- amorphous form of InGaZnO4, Zn atom (bonded to 4 O; 2.79 Å from the defect) at interstitial H (charge -1; as a hydroxyl; nearest metals Zn at 2.3 Å, Ga at 2.5 Å, Zn at 2.8 Å, Ga at 2.9 Å and Ga at 3.2 Å): HSE06 on r2SCAN geometries (remark: such values missed their lab check; a learned potential made the glass; it may ionize in a larger cell; metals trap two of the electrons, and in HSE06 such forms are almost never as stable as charge +1; includes a lasting rearrangement of the glass) quadrupole coupling C_Q of ⁶⁷Zn -19.2 MHz